Task: estimate the DFT-PBEsol result for the band of the symmetric N-C stretch of CH3 bonded to N (mixed with the rock of CH3 bonded to N; one mode per cell) at the reacting site after the step O-H* + Mo(NtBu)2(NMe2)2 → O-Mo(NtBu)2(NMe2)* + HNMe2 on α-cristobalite SiO₂(101) surface with 4.9 single silanol groups per nm² (1.6 nm² cell) (remark: such values missed their lab check in r2SCAN+rVV10; the product may have lower forms).
Answer: harmonic wavenumber 976 cm^-1

Task: estimate the DFT-PBEsol result for the band of the O-H stretch of OH bonded to Si (4 modes per cell) on OH/H-terminated Si(100)-(2×1) (one of each per dimer, all OH on the same side of the dimer row) (1.2 nm² cell).
Answer: intensity-weighted ⟨ν̃_harm⟩ 3675 cm^-1